Simulation summary

[PBEsol] HfO2: polar orthorhombic HfO2 with 1 C and 1 Zr added, and 1 Hf and 2 O removed, in charge state +2, structure 63090c: E − E_initial = -0.66 eV
[PBEsol] Si: the Si(001) surface with 1 B, 1 P, 1 Si and 1 H added, structure a516a5: E − E_initial = -0.20 eV